crystal & symmetry & case & functional & result \\
\hline
Hf$_3$ScTi$_4$Si$_8$ & Pm, No. 6 & biaxially strained by +2.4% in the (001) plane, cell otherwise fixed & PET-OMat-S (machine-learned potential) & energy relative to the unstrained cell 18.52 meV/atom; mean in-plane stress, positive in tension 7.200 GPa \\
beta-carborundum & - & +2% uniaxial strain parallel to [001] & GFN1-xTB (tight binding) & energy relative to the unstrained cell 3.451 meV/atom; uniaxial stress, positive in tension 4.958 GPa \\
ScInO$_3$ & R32, No. 155 & (0001) in-plane biaxial strain of +1% & PBE & energy relative to the unstrained cell 2.241 meV/atom; mean in-plane stress, positive in tension 3.038 GPa \\
Sn4S5Se3 & P3m1 & -3% biaxial strain in the (0001) plane & MACE-MPA-0+D3(BJ) (machine-learned potential) & energy relative to the unstrained cell 21.97 meV/atom; mean in-plane stress, positive in tension -5.256 GPa \\